Formula; Symmetry; System; Functional; Remark; Result
monoclinic In3AsS3; Cm; +3% uniaxial strain along [001]; r²SCAN; -; calculated lowest direct band-gap energy E_dir 0.649 eV
monoclinic Zn2SnTeSe3; Cm; -; PET-MAD-S 1.6 (machine-learned potential); -; V/N 27.3 Å^3/atom
Hf2N2Se; Immm; -; GGA-PBEsol; -; "mh* (harmonic average over directions) 0.279 m_0; arithmetic mean of the Voigt and Reuss shear moduli 63.26 GPa; Hill-averaged Young's modulus 164.5 GPa; energy relative to the P-3m1 phase 52.22 meV atom⁻¹; Poisson's ratio (Voigt–Reuss–Hill average) 0.300"
cubic Sr3SbBr3; Pm-3m; -; HISS; -; K0 28 GPa
hexagonal HfNb5N6; P-6m2; -; LDA; doubtful: it includes the strain energy of another functional's geometry; heat of formation -1.86 eV per atom
orthorhombic NiB; Pnma; -; r²SCAN; -; K0 273 GPa
wolframite-type NiMoO4; P2/c; -3% biaxial strain in the (001) plane; r²SCAN; not the ground state; V/N 10.1 Å^3/atom
Cs2PbBr3I; I4mm; -; GGA-PBEsol; -; heat of formation -1.51 eV per atom